{"compound": "surface reaction SiH3N(CH3)2* → N(CH3)2* + SiH3* over Si-terminated tetragonal MoSi2(112) pre-covered by 8.1 Cl atoms per square nanometre", "system": "1.24 nm² cell", "method": "harmonic transition-state theory on rev-vdW-DF2", "remark": "this method missed its lab check on clean surfaces' barriers; the surface itself rearranges; the layer has a lower arrangement that the search missed; the layer rearranges into a higher form than its reference, and a lower one may exist; may include a further rebuilding of the surface; may be too fast, as any rise to the separated fragments isn't counted", "log10 of the forward rate coefficient in s⁻¹ at 200 °C": -22.9, "log10 of the forward rate coefficient in s⁻¹ at 300 °C": -17.1, "log10 of the forward rate coefficient in s⁻¹ at 400 °C": -13.0}
{"compound": "a Si vacancy near the interface of Al2O3 on Si(001)", "system": "8.6 Å into the Si from interface 2, the lower (001) face of Si against Al2O3, at a site bonded to 4 Si", "method": "HSE", "remark": "one site in one model; a nearby site is lower; a lower state of another sort isn't counted; a broken-symmetry spin state; this method missed its lab check", "effective correlation energy U_eff at charge state +1 [eV]": 0.41}
{"compound": "bare (110)-oriented tungsten surface", "system": "surface W atom (bonded to 10 W, and to C and Al of the adsorbate; 0.1 Å above the adsorbate-free surface's top heavy atom) beside the adsorbed product of the step AlHMe2 → AlMe2* + H*, coverage 0.88 per nm²", "method": "PBEsol ΔSCF on r2SCAN+rVV10 geometries", "remark": "its lab check passed, but had no case like this; the product may have lower forms", "W 4f7/2 core-level binding energy relative to EF (calibrated against one experimental peak) [eV]": 31.27, "W 4f7/2 binding energy shift relative to the substrate peak [eV]": -0.12}
{"compound": "Mo-O bond breaking by OH⁻(aq) in MoO3 modeled as a MoO2(OH)-OMoO2OH cluster", "system": "6 further explicit waters, etchant at 1 mol/L, hydrolysis", "method": "ωB97M-V/SMD//B3LYP-D4", "remark": "this method missed its lab check; includes the metal's uptake of water; the metal may hold too few waters; forms with a further bridge, which can be much lower, were left out", "ΔE_elec of the reactant complex vs. separated reactants [kJ mol⁻¹]": -189.8, "ZPE-uncorrected electronic energy of the Mo–O scission saddle point relative to the separated-reactant limit [kJ mol⁻¹]": -142.6, "electronic energy of the post-reaction complex with respect to the separated reactants [kJ mol⁻¹]": -160.7}
{"compound": "a-InGaZnO (In:Ga:Zn = 2:3:1)", "system": "O atom (bonded to 3 Ga and 1 Zn; to 2 Ga and 1 Zn without the defect; 3.70 Å from the defect) at an O vacancy (charge +2; the missing O was bonded to 2 In, 1 Ga and 1 Zn; nearest metals In at 2.0 Å, Zn at 2.0 Å, In at 2.4 Å, Ga at 2.6 Å and Ga at 3.6 Å)", "method": "r²SCAN", "remark": "such values missed their lab check; a learned potential made the glass", "nuclear quadrupole coupling constant C_Q of ¹⁷O [MHz]": -4.06, "quadrupolar asymmetry parameter ηQ": 0.46}
{"compound": "one Re atom on suspended single-layer 1H-MoSe2 with a vacancy cluster of one Mo plus three nearest-neighbour Se atoms, cut from the top face", "system": "where it lands from above, in a periodic sheet of 77 atoms", "method": "r2SCAN+rVV10", "highest occupied eigenvalue aligned to the electrostatic vacuum potential on the atom's side [eV]": -5.33, "LUMO energy relative to the vacuum level on the atom's side [eV]": -4.90}
{"compound": "cubic zirconium carbide (ZrC)", "space_group": "Fm-3m", "system": "in shear on (110) along [1-10], other stresses relaxed", "method": "RPBE", "true shear stress τ at γ = 1.4% [GPa]": 2.33, "true shear stress τ at γ = 3.5% [GPa]": 5.78, "true shear stress τ at γ = 7% [GPa]": 11.3, "true shear stress τ at γ = 10.5% [GPa]": 16.1}
{"compound": "gaseous GaFI2", "system": "name: fluorodiiodogallium", "method": "binary-encounter-Bethe (BEB) theory on G0W0 levels//ωB97X-D3(BJ)", "remark": "not checked against measurements", "rate coefficient for ionization by electron impact (Maxwell–Boltzmann distribution, k_BT_e = 2 eV) [m³/s]": 5e-16, "rate coefficient for ionization by electron impact (Maxwell–Boltzmann distribution, k_BT_e = 3 eV) [m³/s]": 4e-15, "rate coefficient for ionization by electron impact (Maxwell–Boltzmann distribution, k_BT_e = 5 eV) [m³/s]": 2.4e-14, "rate coefficient for ionization by electron impact (Maxwell–Boltzmann distribution, k_BT_e = 10 eV) [m³/s]": 1.1e-13}
{"compound": "4H-SiC(0001), with one H on each top Si atom", "system": "etch step (*C)3Si• + SF4(g) → (*C)3SiF + SF3(g) (the dangling bond taking F from SF4), 0.98 nm² cell", "method": "rev-vdW-DF2//r2SCAN+rVV10", "remark": "not checked against measurements; on the hexagonally stacked one of this polytype's two terraces", "reactant adsorption energy (negative if bound) [eV]": -0.35, "energy of the adsorbed products relative to the separated reactants [eV]": -2.69}
{"compound": "fluorinated w-ZnO(10-10), 11.9 F nm⁻²", "system": "surface F atom (bonded to 3 Zn; 3.0 Å below the adsorbate-free surface's top heavy atom) beside reacted HF (split into F (on Zn) and H (on O)), coverage 0.75 per nm²", "method": "r2SCAN+rVV10", "remark": "the surface is metastable, as it has a lower form; other products may be lower", "shortest F–Zn bond length [Å]": 2.02, "maximum F–Zn bond length [Å]": 2.09}
{"compound": "otherwise H-covered diamond(001)-2×1", "system": "reaction H(g) + SiH3* → SiH2* + H2(g) (abstraction by a radical) at a surface C atom, a neighbouring C bears H, 1.01 nm² cell", "method": "RPBE//r2SCAN+rVV10", "remark": "not checked against measurements", "adsorption energy before reaction (negative if bound) [eV]": 0.06, "ΔE_rxn from the separated reactants to the separated products [eV]": -0.77, "reaction energy ΔE, separated reactants → adsorbed products (before desorption) [eV]": -0.75, "ΔE_des of the gaseous product [eV]": -0.02}
{"compound": "six-coordinate site of α-AlF3(01-12)", "system": "reaction Al(NMe2)2* + F* → Al vacancy + AlF(NMe2)2(g) at a top Al atom (originally bonded to 6 F), 1.92 nm² cell", "method": "ωB97M-V//r2SCAN+rVV10", "remark": "not checked against measurements; a state may be metastable", "etch product desorption energy [eV]": 5.16}